Crystal  Case  Theory  Remark  Coulomb screening function at an internuclear distance of 1.3 Å  Coulomb screening function at an internuclear distance of 1.4 Å  Coulomb screening function at an internuclear distance of 1.5 Å  Coulomb screening function at an internuclear distance of 1.6 Å
an isolated pair of neutral C and Al atoms  lowest electronic state found, the interaction energy over the bare nuclei's repulsion  scalar-relativistic r2SCAN  not checked against measurements  0.00486  0.00142  -0.000981  -0.00300